DFT results

Crystal, Space group, Theory, Magnetic moment [μB per atom]
STeTl, #4, r2SCAN+rVV10, 0.00